DFT results

* CuZnP$_4$O$_{12}$ (C2/c): r2SCAN+U incompressibility 67 GPa
* chalcopyrite LiGaTe2 (I-42d): GW (G0W0 from HSE06) theoretical energy band gap 3.11 eV [experiment: band gap = 2.31 eV (chalcopyrite)]